DFT results

[PBEsol] ZrTi4NbN6 [P3m1], neutral Zr-on-Nb antisite, 48-atom cell, from the pure elements (remark: doubtful: the cells may differ in a second way, such as a distortion that only some of them made, so their differences needn't come from the stated change): formation energy = -1.23 eV
[HSE06] BaCuBiAs [P4/nmm], As_Cu^{×} defect, 32-atom cell, from the pure elements (remark: doubtful: it includes the strain energy of another functional's geometry): formation energy = 0.66 eV
[MACE-MPA-0 (machine-learned potential)] Na2Li3SbO5 [Cm]: transverse speed of sound in a polycrystal = 3.481 km/s, elastic Debye temperature = 506.4 K
[PET-OMat-S (machine-learned potential)] Cs2RbCr3Se6 [Cm]: transverse speed of sound in a polycrystal = 2.169 km/s, elastic Debye temperature = 241.1 K
[r2SCAN] tin(IV) sulfide (SnS2) [I-42d], Al_Sn defect, 1 in 10: net spin moment of the cell = 0.999 μB, largest spin moment on one atom = 0.096 μB
[PBEsol] gallium antimonate (GaSbO4) [Pnc2]: calculated band gap = 1.24 eV
[DD-r2SCANH] YSiTe3 [P-31m]: calculated widest gap near the Fermi level = 1.801 eV, calculated gap between filled and empty levels = 1.801 eV
[r2SCAN] VNb2TaO8(010) surface [Imm2], 3.4 Å film (remark: not the ground state): largest spin moment on one atom = 2.159 μB
[PBEsol] Mg3Ir2CuIn3 [P-62m], Li_Mg defect, 1 in 9: substitution energy = 0.26 eV
[PET-OMat-S (machine-learned potential)] TaMoIr2Co4 [Amm2], V_Ta^{×} defect, 32-atom cell, from the pure elements: formation energy = 4.07 eV
[HSE06] Y6TaNbO14 [C2/m], V_O^{×} defect (site 1 of 5), 44-atom cell, from the pure elements: formation energy = 5.87 eV
[HSE06] ScCo4Al8 [Immm]: density of states within about 0.4 eV of the Fermi level = 0.381 states/eV per atom
[r2SCAN] AuIn2 [I4/mcm]: density of states within about 0.4 eV of the Fermi level = 0.342 states/eV per atom
[HSE12s] NiZn2Al6(10-10) surface [P-62m], 6.0 Å film (remark: doubtful: it includes the strain energy of another functional's geometry): surface energy = 0.87 J/m²
[HSE06] W5AlN6 [P3m1], V_Al^{×} defect, 48-atom cell: density of states within about 0.4 eV of the Fermi level = 0.424 states/eV per atom
[LDA] K3YCl6 [R-3], I_Cl defect, 1 in 18 (remark: doubtful: it includes the strain energy of another functional's geometry): substitution energy = 0.91 eV